Calculated properties

Compound  System  Functional  Remark  Adsorption energy (negative if bound) [eV]
Co(CO)3(NO) adsorbed on α-cristobalite SiO2(101) with 4.9 single silanols per nm²  coverage 0.61 per nm², intact  RPBE-D3//r2SCAN+rVV10  the same calculation in r2SCAN+rVV10 missed its lab check  -0.40
2,2,6,6-tetramethyl-3,5-heptanedione (enol) adsorbed on Si(100)-(2×1), with one Cl on each dimer atom  coverage 0.42 per nm², intact  r2SCAN+rVV10  not checked against measurements  -0.54
adsorbed H₂Se on amorphous HfO₂ at an OH coverage of 6.7 groups per nm²  not dissociated, surface concentration 0.84E14 cm-2  RPBE-D3//r2SCAN+rVV10  not checked against measurements; one small patch, and a learned potential made the glass  -0.58